Simulation summary

Mg3Ir2RhIn3 in P-62m was studied in LDA, where its energy of formation equals -0.30 eV per atom.